Formula, Case, Method, Remark, net atoms-in-molecules (Bader) charge on the adsorbate [e], VL shift upon adsorption [eV]
"aniline adsorbed on AlN(0001), with OH on three in four of the top Al atoms and H2O on the rest", "coverage 1.00 per nm², intact", r²SCAN+rVV10, "the slab has an unscreened polarization field; the surface is metastable, as it has a lower form", 0.09, -0.50